First-principles data

Within optB88-vdW, Na3Sr3Sb2Bi (P-62m) is found to have a hole conductivity effective mass (directional harmonic mean) of 0.230 m_0. Within GLLB-SC, Al5 As1 Ga1 P5 (Pmm2) (+2.25% shear, axes [001] and [010]) is found to have a hole conductivity effective mass (directional harmonic mean) of 0.371 m_0.